DFT results

Formula; System; Method; Remark; Stable charge q between the valence and conduction band edges of a-InGa3Zn2O8 [e]
In-on-Al substitutional defect near the amorphous Al2O3/amorphous InGa3Zn2O8 heterointerface; 0.9 Å from interface 1 in a-Al2O3, coordinated by 6 O; r2SCAN; "one site in one model; shallow levels aren't counted"; 0.00